Calculated properties

3R-MoSSe, freestanding sheet, number of layers: 4 by rVV10 (remark: doubtful) → workfunction 3.9 eV
MoWO6 in Pmn21, freestanding sheet, number of layers: 2 by HSE06@PBE → E_vac − E_VBM 10.0 eV
RuNbB in P-62m by DFT-PBE → lattice constant a 6.302 angstrom, cell length c 3.229 angstrom
K2TaNbO6 in P4/mmm, neutral K vacancy, 30-atom cell by DFT (LDA) → theoretical widest DOS gap near the Fermi level EF 1.653 eV, theoretical electronic gap between occupied and empty levels 0.000 eV; vs observed: undoped KTa0.5Nb0.5O3 (alloy): band gap 3.6 eV
Al2In6Te7S in Amm2 by MACE-MPA-0 (machine-learned potential) → ω_max(Γ) of the simulation cell 326.5 cm^-1
SnWS4 in Imma by DFT (LDA) (remark: doubtful: it includes the strain energy of another functional's geometry) → ΔHf -0.5 eV per atom
TiZrHfN3 in P3m1, substitutional niobium impurity at the hafnium site (Nb_{Hf}), 1 out of 4 by DFT-PBEsol → density of states N(E) averaged over approximately EF ± 0.4 eV 0.353 states/eV per atom
Zr2Si(101) in I4/mcm, d_slab = 4.1 Å by SevenNet-l3i5 (machine-learned potential) → surface energy 1.8 J/m2
In9Al2GaN12 in P31m by GFN1-xTB (tight binding) → cell volume per atom 16 Å³ per atom
WS2, freestanding sheet by GFN1-xTB (tight binding) → theoretical bandgap 2.2 eV
Ti, (0001)-oriented slab, thickness ~12 Å, Zr replacing the outermost Ti atoms by AM05 → density of states N(E) averaged over approximately EF ± 0.2 eV 0.875 states/eV per atom
ZnMg4O5 in C2/m, substitutional fluorine impurity at the oxygen site (F_{O}) (next to 4 Mg and 2 Zn), with 10% fluorine by DFT-PBEsol → lattice constant a 10.09 angstrom, lattice parameter b 3.012 angstrom, cell length c 7.472 angstrom, mean distance between the dopant and its 6 nearest neighbours 2.251 angstrom, change in cell volume per atom 4.128 %
corundum-type Ti2O3 by DFT-PBE → lattice constant a 5.105 angstrom, cell length c 14.02 angstrom, density ρ 4.525 g cm⁻³, average distance from each atom to its closest neighbor 2.022 angstrom, min. internuclear distance 2.022 angstrom; vs observed: a = 5.172, c = 13.68 Å, density 4.6 g/cm³ (trigonal)
TiMo2S4 in C2/m by DFT (LDA) → cell volume per atom 16 Å³ per atom
IrTiO4, (100)-oriented slab, ~10 Å thick ({110} of the parent tetragonal lattice), outermost O replaced by S by DFT (r2SCAN) → density of states N(E) averaged over approximately EF ± 0.2 eV 0.560 states/eV per atom
CuO(101) in P42/mmc, d_slab = 10.1 Å by DFT (r2SCAN) (remark: doubtful: it includes the strain energy of another functional's geometry) → surface energy 0.8 J/m2
Cd4Te3Se in P63mc by DFT (r2SCAN) (remark: doubtful: it includes the strain energy of another functional's geometry) → CdTe–CdSe mixing energy (P63mc endmembers as reference) 7.036 meV per atom
Pb2Ag5O6 in P-31m, substitutional indium impurity at the silver site (In_{Ag}) (3-fold site), 1 out of 10 by DFT-PBEsol → lattice constant a 5.957 angstrom, cell length c 6.444 angstrom, mean distance between the dopant and its 3 nearest neighbours 2.113 angstrom, change in cell volume per atom 1.697 %
Hf3SSe2Te3 in P3m1, Cl substituting for Te (site 2 of 3), 8.33% Cl by r2SCAN+D3(BJ) → lattice constant a 3.807 angstrom, cell length c 19.36 angstrom, mean distance between the dopant and its 3 nearest neighbours 2.643 angstrom, change in cell volume per atom -0.963 %
B1 PbS(001), d_slab = 5.9 Å by HSE06@PBE → electron affinity 2.6 eV; vs observed: PbS (Fm-3m): electron affinity 4.6 eV (300 K)
rhombohedral LaOF(0001), d_slab = 6.7 Å by PW91 → E_vac − E_VBM 5.6 eV
Zn2ScTe3H(11-20) in P-6m2, d_slab = 7.8 Å by AM05 → E_vac − E_VBM 5.1 eV
TiBr4 in C2/c by r2SCAN+D3(BJ) → harmonic mean of the directional hole effective masses 0.995 m₀
InAl2Sc3N6 in C2/m by DFT (LDA) → ΔHf -1.6 eV per atom